ZrNF (zirconium nitride fluoride) in F-43m, (1 1 0) facet, slab thickness = 9.1 Å | HSE06 | electron affinity χ 1.47 eV
Mo2Te3S in Cm, sheet, 1 layer | LDA (remark: doubtful) | electron affinity χ 4.38 eV
Zn5S3SeTe in Imm2, (100) surface, 8.0 Å film | PBE | electron affinity χ 3.78 eV
anatase hafnium oxide, (1 0 0) facet, slab thickness = 6.0 Å | HSE06@PBE | electron affinity χ 1.76 eV [lab value: HfO2 (phase not stated): electron affinity 2.5 eV]
PbCdO₂ in P2₁/m, (0 1 0) facet, slab thickness = 6.0 Å | HSE06@PBE | electron affinity χ 2.79 eV
MgCdZn2S4 in R3m, (11-20) surface, 5.9 Å film | vdW-DF-cx | electron affinity χ 3.21 eV
PtHfSi in F-43m, (1 1 0) facet, slab thickness = 4.3 Å | PBE | electron affinity χ 3.89 eV
zinc-blende gallium arsenide, (1 1 0) facet, slab thickness = 12.1 Å | r2SCAN | electron affinity χ 3.97 eV [lab value: electron affinity 4 eV ((110) face, disordered oxygen-covered surface, in UHV)]
TeSeO₆ in C2, 2D slab, 1L | r²SCAN+D3(BJ) | electron affinity χ 6.38 eV
GaP (gallium phosphide), slab model of the (10-10) surface, ~10 Å thick | PBEsol | electron affinity χ 3.93 eV
Ti₂N₂O in Cmc2₁, (1 1 0) facet, slab thickness = 10.4 Å | PBE (remark: doubtful: the cells may differ in a second way, such as a distortion that only some of them made, so their differences needn't come from the stated change) | electron affinity χ 2.65 eV
TiSiO4 in Cmmm, (010) surface, 15.7 Å film | PBEsol | electron affinity χ 6.67 eV
Bi₂Sb₄Se₃Te₆ in C2/m, 2D slab, 1L | r2SCAN | electron affinity χ 4.23 eV
α-lithium aluminate, (11-20) facet, slab thickness = 4.2 Å | revPBE | electron affinity χ 2.56 eV
Al₂O₃ (alumina), slab model of the (0001) surface, about 9 Å thick, with gallium in place of the outermost aluminum | PBEsol | electron affinity χ 2.44 eV
GeSiN2O in Cm, (010) surface, 4.5 Å film | RPBE | electron affinity χ 5.38 eV